First-principles data

Cu3Au-type Pt3Pb | DFT (PBE) | incompressibility 173 GPa
Mg3 S5 Se1 Sn3 in P3m1, #156 | PET-OMAD-S (machine-learned potential) | elastic stiffness c44 46.39 GPa